We ran optB86b-vdW on Al₂Ir (space group Pmmm) and found that its calculated E_g is 0.00 eV.